Formula, Functional, Remark, Shortest adatom–Co bond length at the global-minimum site [Å], "Adatom z coordinate at its ground-state site, with the clean surface's topmost atom at z = 0 [Å]", Bader charge at the most stable site [e], Unsigned Hirshfeld spin moment of the adatom in its ground-state adsorption site [μB]
single cobalt adatom on cobalt (0001) with titanium on a quarter of the top-layer lattice sites, RPBE, the added element's arrangement is assumed, 2.28, 1.46, -0.10, 2.08